Simulation summary

With r²SCAN, we obtain for BiTlP2S6 in P2_1, no. 4 an electron effective mass along b of 2.0 m_e, an electron effective mass along a direction 4° from [100] of 2.8 m_e and an electron effective mass at 4° from the normal to the ab plane of 2.9 m_e. With r²SCAN, we obtain for Mg2ZnO3 in Cc an electron effective mass at 12° from the normal to the ab plane of 0.33 m_e and an electron mass transverse to that direction of 0.34 m_e. With r2SCAN+U, we obtain for CoVO4 in C2/m an electron effective mass along b of 0.97 m_e, an electron mass in a direction 16° away from the perpendicular to the b–c plane of 4.6 m_e and an electron m* at 16° relative to the c axis of 16 m_e. Calculations on NpSrKO4 in I4mm, no. 107 with r²SCAN yield an in-plane electron effective mass m*_ab of 2.5 m_e.